DFT results

vdW-DF-C09 gives Ag2ZnSiS2Te2 (C2, #5) an average electron effective mass of 0.13 m_0.

mBJ gives GaAl2BN4 (I-42m, #121) an average electron effective mass of 0.44 m_0.

HSE gives Sr3S2Se (P-3m1, #164) an average electron effective mass of 0.40 m_0.

TASK gives InGa2BAs4 (Pmm2) (remark: doubtful) an average electron effective mass of 0.10 m_0.

LDA+U gives CuAlW2O8 (C2/c, #15) an average electron effective mass of 1.62 m_0.

GGA-PBEsol gives Fr2Rb4I5Br (C2/m, #12) an average electron effective mass of 0.32 m_0.

HSE predicts that Ba2Sr2CaO5 (Cm) (remark: doubtful) has an average electron effective mass of 0.53 m_0.

rSCAN gives AgBO2 (I-42d) an average electron effective mass of 0.48 m_0.

GGA-PBEsol predicts that NaICl6 (R-3, #148) has an average electron effective mass of 2.86 m_0.

GLLB-SC predicts that MgPbPAs (I212121, #24) has an average electron effective mass of 0.07 m_0.

r2SCAN+D3(BJ)-ATM gives SrCa3TeS3 (Amm2, #38) (remark: doubtful) an average electron effective mass of 0.39 m_0.

r²SCAN predicts that Ag3AuSe2 (R32, #155) has an average electron effective mass of 0.41 m_0.

r²SCAN gives Zn3S2Te (I-4m2, #119) an average electron effective mass of 0.17 m_0.

r²SCAN predicts that Ra2Be4AsP3 (Amm2) has an average electron effective mass of 0.48 m_0.

r²SCAN gives CdGaSbS (R3m) an average electron effective mass of 0.09 m_0.

MGGAC gives LiAgAl2S4 (I-4, #82) an average electron effective mass of 0.48 m_0.

r²SCAN gives In5Ga2P7 (R3m, #160) an average electron effective mass of 0.16 m_0.

SCAN gives CdAl4As4Se (R3m) an average electron effective mass of 0.34 m_0.

GFN1-xTB (tight binding) gives B4AsP3 (P-43m, #215) an average electron effective mass of 0.44 m_0.

AM05 gives Ba4LiAg3P4 (Imm2, #44) (remark: doubtful) an average electron effective mass of 0.43 m_0.

WC gives NaLi5Cl3Br3 (P1, #1) an average electron effective mass of 0.44 m_0.

GGA-PBEsol gives CdZn3SeTe3 (Amm2, #38) an average electron effective mass of 0.08 m_0.

GGA-PBEsol gives CsTaOBr3Cl (P1, #1) (remark: doubtful) an average electron effective mass of 1.43 m_0.

r²SCAN gives NaLiBe2Bi2 (P-3m1, #164) an average electron effective mass of 0.29 m_0.

optPBE-vdW gives Li2PbGeTeS2Se (Cm) an average electron effective mass of 0.40 m_0.

GGA-PBEsol gives YInSe2S (Cc, #9) an average electron effective mass of 0.29 m_0.

r²SCAN gives Li2MgHfSe4 (P2/m, #10) (remark: doubtful) an average electron effective mass of 0.44 m_0.

r2SCAN+D3(BJ)-ATM predicts that La2SnSe4 (C2/m, #12) (remark: doubtful) has an average electron effective mass of 0.57 m_0.

r²SCAN gives Ba2CrVSO5 (I4mm) (remark: not the ground state; doubtful) an average electron effective mass of 0.97 m_0.

TM predicts that Rb2AcYTeS3 (Pm, #6) (remark: doubtful) has an average electron effective mass of 0.54 m_0.

DFT-LDA gives Ga2Al2TeSe5 (Cm, #8) an average electron effective mass of 0.36 m_0.

HISS predicts that FrFeF6 (R-3, #148) has an average electron effective mass of 2.79 m_0.